Computed values

V12Pt3Al in Pmmm | r2SCAN | resistivity times mean free path along worst axis: 27.0 ×10⁻¹⁶ Ω m²
Ga₂Rh₄VSc in P4/mmm, tetragonal | r2SCAN | resistivity times mean free path along worst axis: 21.7 ×10⁻¹⁶ Ω m² | spin polarisation of current: 19 %
TaHfAs in Pnma, orthorhombic | r2SCAN | resistivity times mean free path along worst axis: 24.4 ×10⁻¹⁶ Ω m²
PtPd₂Ni in P4mm, tetragonal | r2SCAN | resistivity times mean free path along worst axis: 9.65 ×10⁻¹⁶ Ω m² | spin polarisation of current: 14 %
CuPdSrSi₂ in I4̄m2, tetragonal | r2SCAN | resistivity times mean free path along worst axis: 13.2 ×10⁻¹⁶ Ω m²
Ca₉Sb₃N₂ in P3̄m1, trigonal | r²SCAN+rVV10 | resistivity times mean free path along worst axis: 58.9 ×10⁻¹⁶ Ω m²
Pt₃As₂ in Ibam, orthorhombic | r2SCAN | resistivity times mean free path along worst axis: 27.7 ×10⁻¹⁶ Ω m²
YMgRu in P21/c | r2SCAN | resistivity times mean free path along worst axis: 28.3 ×10⁻¹⁶ Ω m²